With HSE06, we obtain for the (100) surface of AuSnAs (space group C2) (6.7 Å film) a calculated band-gap energy of 0.00 eV.

With r2SCAN+D3(BJ)-ATM+SOC, we obtain for a neutral vacant N site (Va_N) (site 1 of 6) in HfNb3V2N6 (space group P3m1, No. 156) (48-atom cell, from the pure elements) an E_f of 2.73 eV.

Calculations on a Cu2InSn(100) slab (space group Pmmn, No. 59) (6.1 Å film) with HISS+SOC (remark: doubtful) yield an electronic DOS in a window of about ±0.2 eV centered on the Fermi energy of 0.276 states/eV per atom.

With PBEsol, we obtain for Al substituting for Ga in Tb3Mn3Ga2Si (space group P31m) (1 in 6) a cell parameter a of 6.929 angstrom, a cell parameter along the c axis of 3.903 angstrom, a mean dopant-site bond length (CN = 9) of 2.868 angstrom and a change in average atomic volume of 0.393 %.